DFT results

At the r²SCAN level, CaRhGe2 in Cmcm shows an average Bader volume of Ca of 13.5 Å3, an average Bader volume of Rh of 20.5 Å3 and an average Bader volume of Ge of 20.7 Å3.